Simulation summary

Formula; Space group; System; Method; Conduction-band effective mass [m0]
Li2ZrTeO6; R3; -0.8% biaxial strain in the (0001) plane; PBE; 0.79
ordered Ga0.75Al0.25P0.75As0.25; Cm; +1.5% [010] uniaxial strain; r2SCAN+rVV10; 0.35
Al2SeS; P-6m2; -; r2SCAN+rVV10; 0.51
YScGaN3; Pm; with the lattice vectors of YScAlN3; r2SCAN; 0.39